First-principles data

compound	space group	method	V/N [Å³/atom]
HfPdNiAl	F-43m	HSE	15.2
orthorhombic CoNb2Si3	No. 65	PET-OMat-S (machine-learned potential)	14.4